Simulation summary

Within binary-encounter-Bethe (BEB) theory on Hartree-Fock orbitals with an ωB97M-V threshold, gaseous In(SH) (name: (sulfanyl)indium) (remark: not checked against measurements) is found to have a total ionization cross section at an incident electron energy of 10 eV of 0.482 Å², a total ionization cross section at an incident electron energy of 12 eV of 1.41 Å², a total ionization cross section at an incident electron energy of 15 eV of 2.93 Å², a total ionization cross section at an incident electron energy of 20 eV of 4.99 Å², a total ionization cross section at an incident electron energy of 30 eV of 7.16 Å² and a total ionization cross section at an incident electron energy of 50 eV of 8.67 Å².
Ge (Fd-3m) with N on 0.781% of the Ge sites (3.4×10²⁰ cm⁻³) (periodic array of neutral dopants, at the undoped r2SCAN lattice, no spin-orbit coupling, conduction band edge taken at L) was studied in TASK on r2SCAN geometries (remark: not checked against measurements), where its shift of the lowest split CBM level upon doping equals -0.045 eV, its spectral weight of the lowest sublevel of the split CBM equals 78 %, its doping-induced energy shift of the second level from the bottom of the split CB edge manifold equals 0.223 eV and its spectral weight carried by the second-lowest level arising from the conduction-band-edge splitting equals 9 %.
the surface reaction Al(C$_2$H$_5$)F_ads → AlF_ads + C$_2$H$_5$_ads on Al$_3$Ti(110), Al termination was studied in rev-vdW-DF2 (remark: this method puts whole depositions too far uphill), where its Δ$_r$E for separately adsorbed species equals 0.60 eV.
Within r2SCAN-D4//ωB97X-D3(BJ), the gas-phase ligand exchange Ni(acac)2 + BH3 → NiH(acac) + BH2OC(CH3)(CHC(CH3)(O)) (acac: acetylacetonate) (remark: not checked against measurements; a ground state's spin is unsure) is found to have an enthalpy of the activated complex at 298 K relative to the separated-reactant asymptote (triplet route, elementary step 2 of 2) of 22.9 kJ mol⁻¹.
Within B2GP-PLYP-D3(BJ)//ωB97X-D3(BJ), the gas-phase dissociative ionization e⁻ + ZrMe2 → ZrMe⁺ + CH3 + 2 e⁻ (remark: not checked against measurements; a ground state's spin is unsure) is found to have a reaction threshold energy from thermochemistry at 0 K of 9.06 eV.
a 4-layer stack of InSe in AbbA CaaC BccB CbbC stacking (stacking listed bottom to top, anions in uppercase) was studied in rev-vdW-DF2 (remark: not checked against measurements), where its VB edge position relative to E$_{vac}$ on the upper side equals -5.634 eV and its E$_C$ − E$_{vac}$,top equals -5.026 eV.
Within PBE0-D3(BJ)/SMD//B3LYP-D4, the aqueous cleavage of the Si-O bond of Si(OPO(OH)2)(OSiH3)2-OSiH3 (a cluster model of SiO2) by HF (3 further explicit waters, etchant at 1 mol/L, associative path) (remark: this method missed its lab check) is found to have a maximum Gibbs energy rise from the reactants or any minimum to a later transition state at 25 °C of 42.6 kJ mol⁻¹ and a log10 of the pseudo-first-order Eyring rate constant per bond in s⁻¹ at 25 °C and 1 mol/L etchant of 5.3.
A recoiling Ge atom in SiGe (space group F-43m) (bonded to 4 Si, 144-atom cell at 0 K, kicked about 3° off [110], 33° from pointing at a bonded neighbour, on a line that passes 0.2 Å from the Ge atom 3.9 Å ahead, one trajectory after a recoil of 27.1 eV) was studied in r2SCAN molecular dynamics, where its PE at 58.26 fs, referenced to the perfect lattice equals 14.45 eV, its PE at 88.98 fs, referenced to the perfect lattice equals 17.27 eV and its PE at 132.22 fs, referenced to the perfect lattice equals 20.13 eV.
Within HSE06 + Boltzmann transport with a constant mean free path, YPd2Si (space group Pnma) (r2SCAN structure, axes c < b < a) (remark: not checked against measurements) is found to have a three-axis average of the transverse orbital MR at a field-mean free path product of 100 T nm of 2.4 %, a three-axis average of the transverse orbital MR at a field-mean free path product of 1000 T nm of 68 %, a longitudinal orbital MR (three-axis average, field × mean free path = 100 T nm) of 0.88 % and a longitudinal orbital MR (three-axis average, field × mean free path = 1000 T nm) of 15 %.
the gas-phase reaction Al(N(CH3)2)2(hfac) → Al(N(CH3)2)2 + hfac (hfac: hexafluoroacetylacetonate) was studied in ωB97M-V//PBE0-D3(BJ) (remark: not checked against measurements), where its ΔH$_r$(T = 298 K) equals 578.8 kJ mol⁻¹.
the gas-phase reaction Zr(NMe2)3(OAc) → Zr(NMe2)3 + OAc was studied in a collision-limit estimate on PBE0-D3(BJ) (remark: not checked against measurements; the functionals disagree widely), where its log10 k$_∞$ (s⁻¹), upper bound, 200 °C equals -37.7, its log10 k$_∞$ (s⁻¹), upper bound, 300 °C equals -27.7 and its log10 k$_∞$ (s⁻¹), upper bound, 400 °C equals -20.7.
Within ωB97M-V with measured sublimation enthalpies, the reaction IrH(PF3)4(g) + 9/4 O2(g) → Ir(s) + 4 POF3(g) + 1/2 H2O(g) (remark: this method missed its lab check) is found to have a ΔH$_r$ at 298 K of -10.41 eV.